| formula | symmetry | case | theory | lowest ω_opt(Γ) (< 0 if imaginary) [cm-1] |
|---|---|---|---|---|
| TiIn3O6 | R3 | - | SevenNet-l3i5 (machine-learned potential) | 102.6 |
| trigonal Te | P3121 | -1.6% biaxial strain in the (0001) plane | PBE+D3(BJ) | 81.33 |
| HfZrN | Pm | - | PET-OMat-S (machine-learned potential) | 69.87 |
| Sc3In2N5 | R-3m | - | PET-OMat-S (machine-learned potential) | 79.53 |
| magnesium zinc selenide Mg3ZnSe4 | P3m1 | - | PET-OMAD-S (machine-learned potential) | 34.00 |
| strontium zirconium tin oxide Sr2ZrSnO6 | Fm-3m | at the lattice parameters of Ba2ZrSnO6 | MACE-MPA-0 (machine-learned potential) | -146.4 |
| ZrAgZnC2 | I-4m2 | - | DFT-r2SCAN | 30.82 |
| IrCo3GeSi3 | R3 | - | DFT-r2SCAN | 135.4 |
| α-cristobalite silicon dioxide | P41212 | shear strain of +2.25% between the [110] and [001] directions | BKS (force field) | 102.2 |
| potassium silver cobalt fluoride K2AgCoF6 | Fm-3m | - | MACE-MPA-0 (machine-learned potential) | -69.33 |
| boron nitride (BN) | P-6m2 | - | rev-vdW-DF2 | 48.86 |
| MnFe intermetallic | P-6m2 | - | MACE-MPA-0 (machine-learned potential) | 122.6 |